1. IrCo4Al5 (P4/mmm): MACE-MPA-0 (machine-learned potential) elastic constant C44 132.9 GPa, Poisson's ratio (Hill average) 0.259, longitudinal speed of sound in a polycrystal 6.752 km/s, transverse speed of sound in a polycrystal 3.851 km/s, elastic Debye temperature 555.8 K
2. BaPtGa(100) slab (P4/nmm), t_film = 11.6 Å: HSE12s theoretical band gap 0.00 eV
3. V3AsN (Cmcm), point defect O_N, 1 of 6 replaced: PBEsol density of states within about 0.4 eV of the Fermi level 0.913 states/eV per atom
4. La2HfZrPt2 (C2/c), neutral Ne interstitial, 24-atom cell: PBEsol density of states within about 0.4 eV of the Fermi level 0.856 states/eV per atom
5. SrScCuSSe2(110) slab (Cmcm), t_film = 11.2 Å: r2SCAN ionization potential 4.82 eV
6. Ti3Ag4 (I4/mmm), point defect Ag_Ti[0] (next to 6 Ag and 8 Ti), 35-atom cell, Ag-rich growth conditions: PET-OMat-S (machine-learned potential) formation energy 0.98 eV
7. Ac4Cd4As3PO4 (I4mm): DD-r2SCANH theoretical band gap 1.93 eV
8. Hf2AlSi2 (Immm): PET-OMat-S (machine-learned potential) bulk modulus 138 GPa
9. Ag3PSe4 (I-42m): rMGGAC onset of strong absorption (10 per μm) 2.130 eV, reflectance at 589 nm 27.79 %, refractive index at 589 nm 3.170, extinction coefficient at 589 nm 0.413, refractive index at 193 nm 2.079, extinction coefficient at 193 nm 1.421
10. LaCu2Al3 (P6/mmm): HSE06 density of states within about 0.4 eV of the Fermi level 0.242 states/eV per atom
11. InGa5NP4As (R3): r2SCAN+D3(BJ)-ATM theoretical band gap 0.61 eV
12. Au3Sn4, film, in (100) orientation,, roughly 8 angstroms thick, using the ordered phase's crystallographic axes: MVS work function 4.44 eV
13. CsLiI2 (Immm), (001) surface, 8.6 Å film: PBEsol ionization potential 5.63 eV
14. ordered Ag3Si0.5Ge0.5Te4 (Pm): SG4 density of states within about 0.4 eV of the Fermi level 0.513 states/eV per atom
15. YFe4Ni8 (C2/m), neutral O interstitial, 26-atom cell: HSE06 density of states within about 0.4 eV of the Fermi level 0.195 states/eV per atom, spin polarisation near the Fermi level 12.05 %, net spin moment of the cell 36.51 μB, largest spin moment on one atom 3.274 μB
16. CoIn2(010) slab (Fddd), t_film = 4.7 Å: PBEsol density of states within about 0.2 eV of the Fermi level 0.929 states/eV per atom, spin polarisation near the Fermi level -23.59 %, largest spin moment on one atom 0.887 μB